Calculated properties

ordered In₀.₅Al₀.₅N (space group I4̄2d, no. 122) / r2SCAN meta-GGA / calculated smallest valence-to-conduction band gap at the same k-point: 1.839 eV [measured: In0.5Al0.5N (alloy, wurtzite, P63mc): optical gap = 2.56 eV (film, sputtered on sapphire, degenerate n-type 10^20-10^21 cm-3, Burstein-Moss shifted)]
Ga₄Al₂N₃P₃ (space group Cm, no. 8), -3% equibiaxial strain in (100) / DFT (PBEsol) / cell length a: 13.26 Å / length of lattice vector b: 3.402 Å / length of lattice vector c: 8.073 Å / crystal density: 4.416 g cm⁻³ / average distance from each atom to its closest neighbor: 2.045 Å / smallest first-neighbour distance of gallium: 1.978 Å
Li₂TaNbO₆ (space group R3, no. 146), under uniaxial strain of +2% in the [0001] direction, other dimensions fixed / HSE06@PBE / calculated band gap: 5.41 eV
TiPt₂NiSi₄ (space group Pm, no. 6), -2% equibiaxial strain in (010) / DFT (PBEsol) / longest Ni–neighbour distance in the first coordination sphere: 2.476 Å / strain perpendicular to the (010) plane: 2.767 %